atomic Cl adsorbed on Mo/N-terminated β-Mo2N(001) by rev-vdW-DF2 → shortest interfacial Cl–Mo bond, adsorbate Cl to surface Mo 2.55 Å